{"compound": "CsTlMg2Cl6", "space_group": "P-6m2", "method": "DFT (PBEsol)", "remark": "doubtful: the cell and its end members may not have kept one structure", "alloy formation enthalpy from the P63/mmc parent compounds CsMgCl3 and TlMgCl3 [meV atom⁻¹]": 4.930}